DFT results

crystal  symmetry  system  functional  remark  activation energy of diffusion at a fixed vacancy concentration [eV]
Ru2Al3  I4/mmm  Rh diffusion by exchange with a vacancy, initial configuration Rh on Al site plus V(Al), ground-state pair has Rh shifted to the Ru site  optB86b-vdW on r2SCAN geometries  the same calculation in r2SCAN missed its lab check; an upper bound  0.65
Ni2Al3  P-3m1  Cd diffusion by exchange with a vacancy, initial configuration Cd on Ni site plus V(Ni), ground-state pair has Cd shifted to the Al site  PBEsol on r2SCAN geometries  the same calculation in r2SCAN missed its lab check; an upper bound  2.23